bcc W(100) with one adsorbed Ru atom per cell, 161 Å² surface cell by r²SCAN (remark: the bare face reconstructs in this cell) -> mean interatomic distance of bonded W–Ru pairs linking added atoms and substrate 2.63 Å